titanium impurity at the CSL Σ5 (310)[001] symmetric tilt boundary in fcc copper, lowest-energy site, one solute atom per 0.81 nm²
functional: r²SCAN
shortest Ti-Cu distance from the solute: 2.65 Å
Bader charge of the Ti solute: 1.46 e
Hirshfeld magnetic moment of the Ti solute: 0.41 μB
Voronoi volume of the Ti solute: 14.7 Å³

layered hexagonal phase of GaN with a boron cation fraction of 16.7%, constrained to stay flat, epitaxially strained to the (0001) plane of the wurtzite phase at -1% biaxial strain, single Ga<sub>40</sub>B<sub>8</sub>N<sub>48</sub> SQS
functional: PBEsol
remark: not checked against measurements
energy relative to the wurtzite film: 430.7 meV per formula unit

diamond cubic Si, technetium at a substitutional site, charge +1, spin 1, about Td symmetry, nucleus: Si with 3 Si at 2.36 Å and 1 Tc at 2.42 Å, 2.42 Å from the atom with the most spin, mean of 4 alike
functional: r²SCAN on HSE06 geometries
remark: not fully relaxed; the isotropic part lacks core polarization
isotropic ²⁹Si hyperfine coupling a: 25.6 MHz
axial ²⁹Si hyperfine coupling b (A∥ = a + 2b): 1.45 MHz

alpha-quartz SiO<sub>2</sub>, copper at an interstitial site, spin state with total moment 0 μB for defect charge +1 and 1 μB for defect charge 0
functional: HSE06
remark: one charge is never the lowest (negative U); one vibration describes it poorly; from an extrapolated curve; such values missed their lab check
Huang Rhys factor (charge 0, from the geometry of charge +1): 91

interstitial H in amorphous In-Ga-O with an In/Ga atomic ratio of 1/5, H bound to a pair of Ga atoms at distances of 1.56 and 2.03 Å, q = -1, no O closer to H than the one at 2.32 Å
functional: r²SCAN
remark: a learned potential made the glass; this method's wavenumbers just missed their lab check
highest harmonic wavenumber of H: 1900 cm-1
Bader charge of H: -0.43 e

gas-phase dissociative electron attachment e⁻ + ZnMe(OSiH3) → Zn(OSiH3) + CH3⁻
functional: ωB97M-V//ωB97X-D3(BJ)
remark: not checked against measurements
thermochemical threshold energy at 0 K: 3.26 eV

reaction Ru(acac)2(CO)2* → Ru(CH3C(O)CHC(CH2)O)(acac)(CO)2* + H* on Ru(0001) precovered with 15.7 Si per nm², 1.59 nm² cell, acac: acetylacetonate
functional: harmonic transition-state theory on r²SCAN+rVV10//rev-vdW-DF2
remark: the same calculation in rev-vdW-DF2 missed its lab check on clean surfaces' barriers; the search may have missed a lower arrangement of the layer; the barrier may be too low, as DFT didn't follow the whole path
log10 of the forward rate constant in s⁻¹ (200 °C): 8.9
log10 of the forward rate constant in s⁻¹ (300 °C): 9.4
log10 of the forward rate constant in s⁻¹ (400 °C): 9.7
log10 of the reaction probability per collision from the gas (300 °C): -2.0

acetylacetone (enol) adsorbed on Ge(100)-(2×1), with one H on each dimer atom, associative (non-dissociative) adsorption at 0.78 nm⁻²
functional: r²SCAN+rVV10
net Bader charge on the adsorbate: -0.04 e
vacuum level shift on adsorption: -0.78 eV

reaction Al(N(CH3)2)2(MeCp)* → Al(N(CH3)2)(MeCp)* + N(CH3)2* on Al/Sc-terminated Al3Sc(111)
functional: rev-vdW-DF2
Al-N distance in the transition state (breaking bond): 2.77 Å
magnitude of the transition state's imaginary frequency (rigid slab): 121 cm-1
net Bader charge on the adsorbate in the transition state: -1.26 e
zero-point correction to the forward barrier: -0.06 eV

dissociation of ZrCl<sub>2</sub>Br<sub>2</sub> into ZrClBr<sub>2</sub> and Cl in the gas phase
functional: CCSD(T)//ωB97X-D3(BJ)
remark: not checked against measurements
bond dissociation energy at 0 K: 4.87 eV

a-In–Ga–Zn–O with cation ratio In:Ga:Zn = 3:2:1, Ga atom (bonded to 5 O; 3.75 Å from the defect) at interstitial H (charge -1; as a hydroxyl; nearest metals Zn at 2.3 Å, In at 2.5 Å, Ga at 2.6 Å, In at 2.8 Å and In at 3.4 Å)
functional: HSE06 on r²SCAN geometries
remark: such values missed their lab check; a learned potential made the glass; it may ionize in a larger cell; metals trap two of the electrons, and in HSE06 such forms are almost never as stable as charge +1; the sign means little, as η is near 1
quadrupole coupling C_Q of ⁷¹Ga: 10.0 MHz

CHCCHC* → CCHCC* + H* on Ir(211)
functional: rev-vdW-DF2
remark: this method missed its lab check
activation barrier from the adsorbed reactant: 1.07 eV